First-principles data

rev-vdW-DF2 predicts that a bilayer of GaSe-type GaInS2 (S-Ga-In-S from the bottom) in AbbA CbbC stacking (sites lettered from the bottom, anions in capitals) (remark: not checked against measurements) has an energy relative to AbbA BaaB stacking of -1.61 meV per unit cell, an interlayer spacing d (between the facing atomic planes) of 3.002 Å, a dipole potential step (upper vacuum relative to lower vacuum) of -645.3 mV, an interlayer shear frequency ωS in the rigid-layer model of 15.8 cm-1 and a layer-breathing mode (LBM) frequency for rigid layers of 26.6 cm-1. rev-vdW-DF2 gives a bilayer of GaSe-type In2SSe (S-In-In-Se from the bottom) on GaSe-type In2SSe (Se-In-In-S from the bottom) midway between AbbA BaaB and AbbA CbbC stacking (sites lettered from the bottom, anions in capitals) (remark: not checked against measurements; sensitive to the choice of valence shells) an energy relative to AbbA BaaB stacking of 19.98 meV per unit cell and an interlayer spacing d (between the facing atomic planes) of 3.052 Å.